DFT results

[PET-MAD-S 1.6+D3(BJ) (machine-learned potential)] K₃Cu₂AgC₆ (C2/m): Voigt–Reuss–Hill shear modulus = 16.59 GPa, Hill Young's modulus EH = 42.93 GPa, highest Γ-point phonon frequency of the simulation cell = 1974 cm-1, ΔH_mix relative to KCuC₂ (P4/mmm) and KAgC₂ (P4/mmm) = 1.906 meV atom⁻¹, VRH Poisson's ratio = 0.294, polycrystalline longitudinal sound velocity = 4.641 km s⁻¹
[PBEsol] Cs₂CaCl₂I₂ (I4/mmm), -1.5% [100] uniaxial strain: wavenumber of the lowest-lying optical phonon at the Brillouin zone centre (negative if imaginary) = 28.97 cm-1, relative permittivity εr (electronic contribution, averaged over directions) = 3.136, n_avg (long-wavelength limit, mean over directions) = 1.771
[r2SCAN+SOC] InGa4P4Sb (Cm) (remark: doubtful: it includes the strain energy of another functional's geometry): ΔH_mix relative to In₅P₄Sb (Cm) and Ga₅P₄Sb (Cm) = 7.410 meV atom⁻¹
[MVS] Ni₅Ag₃ (Cmmm), fixed Pd₅Ag₃ cell: degree of spin polarisation around EF = -79.35 %, maximum site-projected spin moment = 0.769 μ_B
[PBEsol] KAg₂SbSe₄ (I-42m), -0.5% biaxial strain parallel to (100) (remark: without LO-TO splitting): ω_max(Γ) = 240 cm-1
[r2SCAN] Cd₄SSeTe₂ (P-42m), applied [001]–[100] shear of +6.75%: ΔE vs. the undeformed cell = 8.940 meV atom⁻¹, shear stress = 1.379 GPa
[HSE06] CaAl2C2 (P-3m1), -1.2% biaxial strain in the (0001) plane: computed Eg^dir = 2.806 eV
[rVV10] Hf₂TiSnS₄Se₄ (C2/m) (remark: doubtful: it relaxed to a cell whose proportions differ from the given one's by over 8%): enthalpy of formation = -1.08 eV per atom
[r2SCAN] Al2AsSb (Pmm2): enthalpy of formation = -0.42 eV per atom
[r2SCAN] NbRhIr2 (P4/mmm), on the lattice of NbRhCo2: mean nearest-neighbour distance = 2.611 Å, average of the 12 shortest interatomic distances from the Ir site = 2.617 Å
[rVV10] 2H-TaS2 (P63/mmc), +3% biaxial strain in the (0001) plane, other dimensions held: electronic DOS in a window of about ±0.2 eV centered on the Fermi energy = 0.935 states/eV per atom, ΔE vs. the undeformed cell = 26.66 meV atom⁻¹, mean in-plane stress (negative in compression) = 6.753 GPa
[OFR2] TiVGe (I4/mmm), +1% [100] uniaxial strain: electronic DOS in a window of about ±0.2 eV centered on the Fermi energy = 0.551 states/eV per atom